First-principles data

Compound  Space group  Functional  Intensity reflection coefficient at 450 nm [%]  Intensity reflection coefficient at 550 nm [%]  Intensity reflection coefficient at 633 nm [%]  Intensity reflection coefficient at 650 nm [%]
cubic Sc4Rh7Sb6 (scandium rhodium antimonide)  Im-3m  r2SCAN  45  50  53  56